Simulation summary

crystal & symmetry & system & functional & relative coherence contribution to the lattice thermal conductivity at 300 K (BTE, r2SCAN, one element's mass changed) [%] & four-phonon contribution to the total scattering rate of heat-carrying phonons at 300 K with one element's mass modified (BTE, r2SCAN) [%] & Λ_50 at 300 K (phonon BTE, r2SCAN, mass of one element changed) [nm] & lattice thermal conductivity along the a axis at 300 K from the Boltzmann transport equation in r2SCAN with the atomic mass of one element changed [W/(m K)] & b-direction κ_ph at 300 K from the Peierls–Boltzmann equation at the r²SCAN level, with one element assigned a different atomic mass [W/(m K)] & r²SCAN Boltzmann transport lattice thermal conductivity κ_lat along c at 300 K with an artificial mass for one element [W/(m K)] \\
\hline
PbSb2O6-type CaSb2O6 & P-31m & temperature: 300, mass of: Ca, mass: 137.3 & Boltzmann equation in r²SCAN, with Ca's mass set to 137.3 & 1.91 & 8.7 & 37.7 & 12.62 & 12.62 & 5.97 \\
ilmenite sodium niobate & - & temperature: 300, grain: 20, mass of: Nb, mass: 121.8 & Boltzmann equation in r²SCAN+rVV10, with Nb's mass set to 121.8 & 6.33 & 6.4 & 27.8 & 6.50 & 6.50 & 3.28 \\